First-principles data

When Co3NiMn4 in #229 is calculated with PET-OMat-S (machine-learned potential), the mean atomic volume is 11.9 A^3/atom.
We ran MACE-MPA-0 (machine-learned potential) on MgScGe2 in #123 and found that its mean atomic volume is 18.6 A^3/atom.
We ran PBEsol+DMFT on HfTiGeSi3 in #5 and found that its largest paramagnetic-state d-shell local moment at long times is 0.067 μB, its maximum short-time (τ = 0) d-shell moment is 1.621 μB and its mass enhancement factor is 1.059.
We ran r²SCAN on Ta2Li in P21/m (at 15 GPa) and found that its mean atomic volume is 15.4 A^3/atom.